Simulation summary

Au$_2$Ag$_6$Pd$_3$ in P$\bar{1}$ | r²SCAN, intrinsic part, bands filled at 300 K | r2SCAN spin Hall conductivity with spin polarization parallel to the spin current: 132 ħ/e S/cm | σ$_{SH}$ (r2SCAN): 375 ħ/e S/cm
ZrW7 in P4/mmm | DFT-r2SCAN | second-highest principal plasma energy divided by the highest: 1 | fraction of incident solar radiation absorbed by a flat surface: 37 % | daylight transmittance at a film thickness of 10 nm: 19 % | quasi-static Q$_{LSPR}$ (−ε$_1$/ε$_2$) at 633 nm: 0.09 | reflectivity at 633 nm: 59 % | reflectivity difference ΔR between polarisations at λ = 633 nm: 1 points
GaCdSbTe in R3m | DFT-r2SCAN | lattice contribution to the thermal conductivity at 300 K, maximized over direction (Boltzmann equation, r2SCAN functional): 7.96 W/(m K)
Pd$_6$NbMg in P4/mmm | DFT-r2SCAN | second-highest principal plasma energy divided by the highest: 1 | fraction of incident solar radiation absorbed by a flat surface: 39 % | daylight transmittance at a film thickness of 10 nm: 12 % | quasi-static Q$_{LSPR}$ (−ε$_1$/ε$_2$) at 633 nm: 0.00 | reflectivity at 633 nm: 63 % | reflectivity difference ΔR between polarisations at λ = 633 nm: 2 points
SrHf4N6 in Cmcm | DFT-HSE06 | theoretical bandgap: 1.35 eV
RbHfSe2 in #166, spin-unpolarized | r²SCAN+rVV10 | average volume per atom: 25.8 Å³ per atom
Hf$_5$Si$_4$ in P4$_1$2$_1$2 | DFT-r2SCAN | width of the hyperbolic energy window: 0.00 eV | C*$_{ab}$: 1 | CIELAB L*: 75 | red–green coordinate a*: -1 | b* value: 0.0 | lowest of the three principal plasma energies: 1.63 eV
AlCdSbTe in R3m | r²SCAN+rVV10 | lattice contribution to the thermal conductivity at 300 K, maximized over direction (Boltzmann equation, r2SCAN functional): 9.11 W/(m K)
CdTiB$_2$O$_6$ in R$\bar{3}$ | DFT-HSE06 | net magnetic moment μ: 0.00 μ_B/atom
perovskite YGaO3 in Pnma, gap: HSE06, wavelength: 589, thickness: 500 | r²SCAN with independent particles and HSE06's gap | polarization anisotropy of the absorption onset: 0.17 eV | optical absorption coefficient α at 589 nm: 0.00 per μm | photovoltaic efficiency limit for an absorber thickness of 500 nm: 0.0 % | independent-particle electronic dielectric constant: 3.89 | Abbe's number: 50.0
SnPdAs in P2$_1$/c | DFT-r2SCAN | E$_f$: -0.35 eV/atom
Bi$_3$AsTe$_6$ (10$\bar{1}$7) surface in R3m | r²SCAN+rVV10 | surface energy: 0.40 J/m^2